Simulation summary

| crystal | symmetry | case | theory | remark | isotropic ¹⁷O hyperfine coupling a [MHz] | axial ¹⁷O hyperfine coupling b (A∥ = a + 2b) [MHz] | quadrupole coupling eQVzz/h of ¹⁷O [MHz] | field-gradient asymmetry η | net spin on the atom (in its Voronoi cell) [electrons] | net s spin on the atom (in its PAW sphere) [electrons] |
|---|---|---|---|---|---|---|---|---|---|---|
| monoclinic zirconia | P2₁/c | defect pair of a magnesium dopant on a zirconium site and a fluorine dopant on an oxygen site (Mg_{Zr}–F_{O}), charge 0, spin 1/2, on the O site with 3 Zr at a mean 2.09 Å, about C1 symmetry, nucleus: O with 3 Zr at 2.05 to 2.21 Å, 2.66 Å from the atom with the most spin | HSE06 hybrid DFT | this charge is never the stable one | -13.0 | -10.2 | -1.38 | 0.87 | 0.058 | 0.002 |